Computed values

Formula  Symmetry  Functional  Remark  E_form [eV atom⁻¹]
Lu3AlTe6  R-3, rhombohedral  MACE-MPA-0 (machine-learned potential)  -  -1.08
Cs2Eu2PAs  P4mm  HSE06 hybrid DFT  doubtful: it includes the strain energy of another functional's geometry  -0.86
UCo4Ga  F-43m, cubic  DFT-LDA  -  -0.23
NaAg3TiTe4  P-43m, cubic  HSE06 hybrid DFT  doubtful: it includes the strain energy of another functional's geometry  -0.58
ordered LaLiHf0.5Zr0.5Pt2  C222, orthorhombic  DFT (PBEsol)  -  -0.79
In3AlGa2As3Sb3  P31m, trigonal  r2SCAN meta-GGA  -  -0.32
Cd5MgTe5S  Cm, monoclinic  AM05  doubtful: it includes the strain energy of another functional's geometry  -0.36
Mn3NiS6  R-3  r2SCAN meta-GGA  doubtful  -0.78